Simulation summary

Sr2SiN2F2 in P-3m1 by TASK -> theoretical bandgap energy 2.68 eV
RbCu3SSe in P3m1 by DD-PBE0 -> theoretical bandgap energy 3.12 eV